crystal & symmetry & system & method & result \\
\hline
Tc2ThSi2 & I4/mmm & under biaxial strain of +1.6% in the (001) plane & DFT (r2SCAN) & electronic density of states near the Fermi level (within about 0.2 eV) 0.700 states/eV per atom; average in-plane stress (tensile positive) 3.410 GPa \\
Zr2MoN3 & P-3m1 & fixed HfZr2N3 cell & optB88-vdW & electronic density of states near the Fermi level (within about 0.2 eV) 0.539 states/eV per atom \\
Al4Ni3Pt & P4/mmm & under uniaxial strain of -1.5% in the [110] direction & DFT (PBEsol) & electronic density of states near the Fermi level (within about 0.2 eV) 0.422 states/eV per atom; total energy per atom referenced to zero strain 1.664 meV atom⁻¹; longitudinal stress in uniaxial tension (+) or compression (−) -2.259 GPa \\
Pt5Ni3 & Cmm2 & +2% biaxial strain in the (100) plane, other dimensions held & DFT (PBE) & electronic density of states near the Fermi level (within about 0.2 eV) 1.633 states/eV per atom; DOS spin polarization near EF -54.77 %; largest local spin magnetic moment μ_spin 0.897 Bohr magnetons; total energy per atom referenced to zero strain 16.46 meV atom⁻¹; average in-plane stress (tensile positive) 8.949 GPa \\